{"compound": "Cu3Au-type Pd₃Sn", "system": "ruthenium replacing tin, 1 in 8", "method": "PBEsol", "remark": "doubtful: the moment doesn't fit the electron count, so bands are partly filled on this k-mesh", "total magnetic moment per cell [μ_B]": 3.591, "highest spin moment of any atom [μ_B]": 2.004}
{"compound": "strontium metasilicate", "space_group": "Pm3̄m", "system": "iridium replacing silicon, 1 in 8", "method": "LDA", "total magnetic moment per cell [μ_B]": 0.999}
{"compound": "Hg₄SSe₃", "space_group": "Pmn2₁", "system": "arsenic replacing selenium (site 1 of 2), 1 in 12", "method": "r2SCAN+D3(BJ)", "remark": "doubtful", "total magnetic moment per cell [μ_B]": 0.462, "highest spin moment of any atom [μ_B]": 0.080}
{"compound": "AgKPRb", "space_group": "P2₁/m", "system": "neutral potassium vacancy, 32-atom cell", "method": "r²SCAN", "total magnetic moment per cell [μ_B]": 1, "highest spin moment of any atom [μ_B]": 0.110}
{"compound": "GaAl3As4", "space_group": "P3m1", "system": "neutral Ga-on-As antisite (site 7 of 8), 64-atom cell", "method": "LDA", "remark": "doubtful", "total magnetic moment per cell [μ_B]": 0.154, "highest spin moment of any atom [μ_B]": 0.054}
{"compound": "chromium antimony triselenide", "space_group": "Pnma", "system": "zinc replacing chromium, 1 in 8", "method": "mBEEF", "total magnetic moment per cell [μ_B]": 20.01, "highest spin moment of any atom [μ_B]": 3.209}
{"compound": "Fr2PdBr6", "space_group": "Fm-3m", "system": "neutral Fr vacancy, 36-atom cell", "method": "LDA", "remark": "doubtful", "total magnetic moment per cell [μ_B]": 0.997}
{"compound": "orthorhombic antimony trisulfide", "system": "rhenium replacing antimony (5-fold site), 1 in 16", "method": "rVV10", "total magnetic moment per cell [μ_B]": 2, "highest spin moment of any atom [μ_B]": 1.059}
{"compound": "AlN₂Sc", "space_group": "Pmc2₁", "system": "germanium replacing aluminum, 1 in 8", "method": "r²SCAN", "remark": "doubtful: the moment doesn't fit the electron count, so bands are partly filled on this k-mesh", "total magnetic moment per cell [μ_B]": 0.725, "highest spin moment of any atom [μ_B]": 0.071}
{"compound": "CsLaSTe", "space_group": "R3m", "system": "neutral cesium vacancy, 28-atom cell", "method": "PBEsol+D3(BJ)", "remark": "doubtful", "total magnetic moment per cell [μ_B]": 0.187, "highest spin moment of any atom [μ_B]": 0.012}
{"compound": "Zn2SiO4", "space_group": "I-42d", "system": "Au substituting for Si, 1 in 4", "method": "r²SCAN", "total magnetic moment per cell [μ_B]": 1, "highest spin moment of any atom [μ_B]": 0.290}
{"compound": "S₈Sn₃Zr", "space_group": "P3̄m1", "system": "phosphorus replacing sulfur (site 4 of 4), 1 in 24", "method": "r2SCAN+D3(BJ)", "total magnetic moment per cell [μ_B]": 1, "highest spin moment of any atom [μ_B]": 0.303}
{"compound": "hexagonal delafossite CuO₂Sc", "system": "vanadium replacing copper, 25% V", "method": "revTPSS", "remark": "doubtful: the moment doesn't fit the electron count, so bands are partly filled on this k-mesh", "total magnetic moment per cell [μ_B]": 2.12, "highest spin moment of any atom [μ_B]": 1.733}
{"compound": "magnesium orthosilicate", "space_group": "P3̄m1", "system": "platinum replacing magnesium (site 2 of 2), 1 in 12", "method": "LDA", "total magnetic moment per cell [μ_B]": 1.999, "highest spin moment of any atom [μ_B]": 1.260}
{"compound": "As₃Ga₅InSb₃", "space_group": "Pmm2", "system": "neutral antimony vacancy (site 3 of 3), 24-atom cell", "method": "MS0", "remark": "doubtful", "total magnetic moment per cell [μ_B]": 0.424, "highest spin moment of any atom [μ_B]": 0.039}
{"compound": "F₆Ni₂Sr", "space_group": "P3̄1m", "system": "iron replacing nickel, 1 in 6", "method": "PBEsol", "total magnetic moment per cell [μ_B]": 14, "highest spin moment of any atom [μ_B]": 3.651}
{"compound": "In₃N₇Sc₄", "space_group": "Imm2", "system": "oxygen replacing nitrogen (site 3 of 7), 1 in 14", "method": "r2SCAN+D3(BJ)", "remark": "doubtful", "total magnetic moment per cell [μ_B]": 0.125, "highest spin moment of any atom [μ_B]": 0.015}
{"compound": "CaO₄Sn₂", "space_group": "Imma", "system": "arsenic replacing tin (2-fold site), 25% As", "method": "r²SCAN", "total magnetic moment per cell [μ_B]": 1, "highest spin moment of any atom [μ_B]": 0.199}
{"compound": "ReS₄Se₄W₃", "space_group": "Pmm2", "system": "neutral sulfur vacancy (next to 1 Re and 2 W), 24-atom cell", "method": "rVV10", "total magnetic moment per cell [μ_B]": 0.000, "highest spin moment of any atom [μ_B]": 0.000}
{"compound": "CaSc2O4", "space_group": "I41/amd", "system": "P substituting for O, 1 in 16", "method": "LDA", "total magnetic moment per cell [μ_B]": 1, "highest spin moment of any atom [μ_B]": 0.417}
{"compound": "monoclinic europium(II) iodide", "system": "tellurium replacing iodine (4-fold site), 1 in 16", "method": "r²SCAN", "total magnetic moment per cell [μ_B]": 55, "highest spin moment of any atom [μ_B]": 6.911}
{"compound": "Ca7Mg2N6", "space_group": "C2/m", "system": "S substituting for N (5-fold site), 1 in 12", "method": "r²SCAN", "total magnetic moment per cell [μ_B]": 1, "highest spin moment of any atom [μ_B]": 0.050}
{"compound": "MnTe2S6", "space_group": "C2/m", "system": "neutral S vacancy (next to 1 Mn), 27-atom cell", "method": "LDA", "total magnetic moment per cell [μ_B]": 9.046, "highest spin moment of any atom [μ_B]": 3.783}
{"compound": "aluminum vanadate", "space_group": "Pnc2", "system": "neutral aluminum on the vanadium site, 24-atom cell", "method": "rMGGAC", "total magnetic moment per cell [μ_B]": 2, "highest spin moment of any atom [μ_B]": 0.568}
{"compound": "wurtzstannite copper zinc germanium sulfide", "system": "iridium replacing zinc, 1 in 4", "method": "mTASK", "total magnetic moment per cell [μ_B]": 1, "highest spin moment of any atom [μ_B]": 0.635}
{"compound": "Br₂CuFeI₂", "space_group": "P1", "system": "tellurium replacing iodine (site 1 of 2), 1 in 8", "method": "GAM", "total magnetic moment per cell [μ_B]": 1.002, "highest spin moment of any atom [μ_B]": 3.597}
{"compound": "SSe₂Y₂", "space_group": "Cmcm", "system": "antimony replacing sulfur, 1 in 6", "method": "r²SCAN", "remark": "doubtful", "total magnetic moment per cell [μ_B]": 0.333, "highest spin moment of any atom [μ_B]": 0.118}
{"compound": "MgNiPt₂", "space_group": "P4/mmm", "system": "neutral interstitial oxygen, 32-atom cell", "method": "HSE06", "total magnetic moment per cell [μ_B]": 9.398, "highest spin moment of any atom [μ_B]": 1.355}
{"compound": "CdZnS2", "space_group": "P3m1", "system": "neutral Cd vacancy (site 2 of 3), 36-atom cell", "method": "PBEsol", "remark": "doubtful", "total magnetic moment per cell [μ_B]": 0.274, "highest spin moment of any atom [μ_B]": 0.038}
{"compound": "RbB2NbO6", "space_group": "Pmn21", "system": "Mo substituting for Nb, 1 in 4", "method": "PBEsol+SOC", "total magnetic moment per cell [μ_B]": 0.997, "highest spin moment of any atom [μ_B]": 0.792, "largest absolute orbital contribution to an atom's magnetic moment [μ_B]": 0.058}
{"compound": "As₄Ga₃In₃P₂", "space_group": "P3m1", "system": "neutral indium vacancy (next to 1 As and 3 P), 48-atom cell", "method": "r²SCAN", "remark": "doubtful: the moment doesn't fit the electron count, so bands are partly filled on this k-mesh", "total magnetic moment per cell [μ_B]": 1.217, "highest spin moment of any atom [μ_B]": 0.386}
{"compound": "CsCuS", "space_group": "Cmcm", "system": "neutral cesium vacancy, 36-atom cell", "method": "r²SCAN", "remark": "doubtful", "total magnetic moment per cell [μ_B]": 1}